## orthorhombic WO₂F₂ (tungsten difluoride dioxide) (Pmc2₁), conduction electrons
r²SCAN+SOC results
thermoelectric power at 900 K and a carrier density of 1e+18 cm⁻³: -651 μV/K
thermoelectric power at 900 K and a carrier density of 1e+19 cm⁻³: -453 μV/K
thermoelectric power at 900 K and a carrier density of 1e+20 cm⁻³: -255 μV/K
thermoelectric power at 900 K and a carrier density of 1e+21 cm⁻³: -71 μV/K

## monoclinic MgInF₅ (C2/c)
r2SCAN meta-GGA results
vib. free energy (50 K): 53 meV per atom
vib. free energy (100 K): 51 meV per atom
vib. free energy (200 K): 39 meV per atom
vib. free energy (298 K): 18 meV per atom
vib. free energy (600 K): -83 meV per atom
vib. free energy (1000 K): -275 meV per atom

## MnSc2SnO6 (R3)
r²SCAN+U and HSE06 results
frequency ω of the strongest infrared-active mode: 423 cm^-1
integrated molar absorption coefficient of the strongest IR band: 2810 km/mol
infrared intensity sum: 9314 km/mol
maximum polar-mode LO frequency ω_LO: 707 cm^-1

## orthorhombic Na₂Mg₂RuH₈ (Pbam), conduction electrons
r²SCAN+SOC results
thermoelectric power at 900 K and a carrier density of 1e+18 cm⁻³: -688 μV/K
thermoelectric power at 900 K and a carrier density of 1e+19 cm⁻³: -490 μV/K
thermoelectric power at 900 K and a carrier density of 1e+20 cm⁻³: -293 μV/K
thermoelectric power at 900 K and a carrier density of 1e+21 cm⁻³: -113 μV/K